At the r2SCAN+rVV10 level, a substrate-free ultrathin HfO₂ film (polar orthorhombic Pmn21 parent phase, (010) orientation, 5 cation layers) (clean slab, indexed to a 3.4 × 5.1 × 3.8 Å bulk cell) (remark: this method missed its lab check) shows a percent change in the distance between cation planes 1 and 2 with respect to the bulk (counting from the side with the higher vacuum level) of 1.1 %, a percent change in the distance between cation planes 2 and 3 with respect to the bulk (counting from the side with the higher vacuum level) of 0.3 %, a percent change in the distance between cation planes 3 and 4 with respect to the bulk (counting from the side with the higher vacuum level) of 0.3 % and a percent change in the distance between cation planes 4 and 5 with respect to the bulk (counting from the side with the higher vacuum level) of 5.7 %.
At the r2SCAN+rVV10 level, a free-standing (001) film of 6 cation layers cut from polar orthorhombic (Pca21) ZrO2 (polar axis c, with 1 × (O replaced by N on the positive face and O replaced by F on the negative face) per 27 Å² cell) (remark: not checked against measurements) shows a percentage change from bulk in the separation of cation layers 1 and 2 (labelled from the positively polarised face) of -13.0 %, a percentage change from bulk in the separation of cation layers 2 and 3 (labelled from the positively polarised face) of 1.6 %, a percentage change from bulk in the separation of cation layers 3 and 4 (labelled from the positively polarised face) of -0.8 %, a percentage change from bulk in the separation of cation layers 4 and 5 (labelled from the positively polarised face) of 0.5 % and a percentage change from bulk in the separation of cation layers 5 and 6 (labelled from the positively polarised face) of -1.0 %.
According to r2SCAN+rVV10, a substrate-free Hf₀.₅Zr₀.₅O₂ film with a thickness of 8 cation layers, cut parallel to the (001) plane of the polar Pca21 crystal (alternating hafnium and zirconium planes, polar c axis, lattice relaxed in the film plane, areas taken as cut, both faces bare and named by the polarization as cut) (remark: this method missed its lab check; the film left that phase as it relaxed, and what it became depends on the search) has a percentage change from bulk in the separation of cation layers 1 and 2 (labelled from the positively polarised face) of -3.8 %, a percentage change from bulk in the separation of cation layers 2 and 3 (labelled from the positively polarised face) of 12.6 %, a percentage change from bulk in the separation of cation layers 3 and 4 (labelled from the positively polarised face) of -4.5 %, a percentage change from bulk in the separation of cation layers 4 and 5 (labelled from the positively polarised face) of 12.2 %, a percentage change from bulk in the separation of cation layers 5 and 6 (labelled from the positively polarised face) of -4.5 % and a percentage change from bulk in the separation of cation layers 6 and 7 (labelled from the positively polarised face) of 12.6 %.